Calculated properties

DFT (PBEsol) run on rock-salt AgCl (Fm-3m), (001) surface, 11.2 Å film finished: CBM depth below vacuum = 4.67 eV [measured: AgCl (Fm-3m): electron affinity = 3 eV]